Simulation summary

Task: estimate the MACE-MPA-0 (machine-learned potential) result for NbB₃ (R-3m) (remark: without LO-TO splitting).
Answer: top optical phonon 770 cm⁻¹

Q: What does r²SCAN give for cubic Laves phase NbCo₂ (+3% biaxial strain in the (001) plane) (remark: without LO-TO splitting)?
A: The top optical phonon is 337 cm⁻¹.

Task: estimate the PBEsol result for Sc₄C₂SbTe (P-6m2) (remark: without LO-TO splitting).
Answer: top optical phonon 514 cm⁻¹

Task: estimate the r²SCAN result for CaSnN₂O₈ (C2/m) (remark: without LO-TO splitting).
Answer: top optical phonon 1142 cm⁻¹